DFT results

surface-hydroxylated m-HfO2(-111) (2.3 OH_t and 2.3 OH_br per nm²), surface O atom (bonded to Hf, and to Hf of the adsorbate; level with the adsorbate-free surface's top heavy atom) beside the adsorbed product of the step O-H* + O-Hf(OMe)3* → (O)2Hf(OMe)2* + MeOH (earlier: Hf(OMe)4 monomer binds at O-H and loses OMe as MeOH), coverage 0.76 per nm² by r²SCAN+rVV10 (remark: the product may have lower forms) => O–Hf bond length 2.01 Å, distance from surface O to the bonded Hf atom of the adsorbate 1.92 Å